HSE06 run on zinc-blende cadmium sulfide (F-43m), Pb substituting for Cd finished: distance from the Pb atom to its nearest neighbour, S (charge +2) = 2.52 Å, displacement of the Pb atom from the lattice site (charge +2) = 0.01 Å, distance from the Pb atom to its nearest neighbour, S (charge +1) = 2.64 Å, displacement of the Pb atom from the lattice site (charge +1) = 0.02 Å